Calculated properties

| Formula | Case | Method | Remark | Result |
|---|---|---|---|---|
| clean Ru(0001) | reaction [C4H9S]* + Ru(tmm)(CO)3 → [C4H9S]Ru(tmm)(CO)2* + CO (Ru(tmm)(CO)3 = tricarbonyl(trimethylenemethane)ruthenium) at a full inhibitor layer of butanethiol (bound by BuSH → C4H9S* + ½ H2; 5.7 per nm²), less one molecule per cell,, cell footprint 1.57 nm² | r2SCAN+rVV10 | not checked against measurements; other bonds change too | reaction energy (from the separated reactants to the separated products) 0.19 eV |
| Br–Sb pair (neutral atoms, isolated) | lowest potential curve found, separated-atom asymptote set to zero | scalar-relativistic LDA | not checked against measurements | interaction energy (1.3 Å apart) 59.64 eV; interaction energy (1.4 Å apart) 39.21 eV; interaction energy (1.5 Å apart) 25.12 eV; interaction energy (1.6 Å apart) 15.38 eV; interaction energy (1.8 Å apart) 4.135 eV; interaction energy (2 Å apart) -0.930 eV |
| In-Ga-Zn oxide (amorphous, 2:1:2 metal atomic ratio) | O atom (bonded to 3 In; 3.06 Å from the defect) at an O vacancy (charge 0; the missing O was bonded to 3 In and 1 Ga; nearest metals Ga at 1.6 Å, In at 1.9 Å, In at 2.4 Å, In at 2.4 Å and Ga at 3.5 Å) | HSE06 on r2SCAN geometries | such values missed their lab check; a learned potential made the glass | quadrupole coupling C_Q of ¹⁷O 5.84 MHz |
| amorphous InGaZnO4 | O atom (bonded to 1 In and 3 Zn; 2.66 Å from the defect) at an O vacancy holding one H (charge +1; as H on metal; the missing O was bonded to 1 In and 3 Zn; nearest metals Zn at 1.9 Å, Zn at 2.0 Å, In at 2.0 Å, Zn at 2.8 Å and Zn at 3.3 Å) | r²SCAN | not checked against measurements; a learned potential made the glass; includes a lasting rearrangement of the glass; without the cell's charged background, about 0.2 eV higher per unit of positive charge; with the core hole its sign may differ | initial-state O 1s binding-energy shift (relative to its element's mean in the defect-free film) -0.07 eV; initial-state O 1s binding-energy shift (relative to the same atom without the defect) 0.17 eV |
| substitutional NO on the Te site in a freestanding 2H-MoTe2 monolayer | - | rev-vdW-DF2 | a lower bound, as the guest's own compounds aren't counted; not checked against measurements | formation energy when neutral (Mo-rich, with N from N2 gas and O from O2 gas) -0.40 eV; formation energy when neutral (Te-rich, with N from N2 gas and O from O2 gas) -0.14 eV |
| gaseous WH2 | name: tungsten dihydride | ωB97M-V//ωB97X-D3(BJ) | - | W 5d share of the extra electron's orbital in the relaxed anion 100 %; root-mean-square radius of the extra electron's orbital in the relaxed anion 1.3 Å |
| 4H-SiC:P (P63mc, [P] = 1.3×10²¹ cm⁻³, 2.78% of Si sites) | neutral impurity under periodic boundary conditions, cubic-like (k) site surrounded by 4 C, site-symmetry group 3m, cell held at the undoped r2SCAN lattice, without spin-orbit coupling | r²SCAN | not checked against measurements; another form is close in energy, and other methods may prefer it | dopant scattering potential for electrons (rms matrix element times cell volume, between states 0.79 Å⁻¹ apart and 0.40 eV from the band edge) 24 eV Å³ |
| wurtzite Al0.67Sc0.33N doped with 16.7% In on the cation sites | zero pressure, single Al24Sc16In8N48 SQS realization, uniform (no nucleation or domain walls) switching through the layered hexagonal structure | r²SCAN | not checked against measurements | switching barrier 133.8 meV per formula unit; energy of the reversed state relative to the start, with the dopants left in place 2.3 meV per formula unit; spontaneous polarization (half the charge switched along c) 109.5 μC/cm² |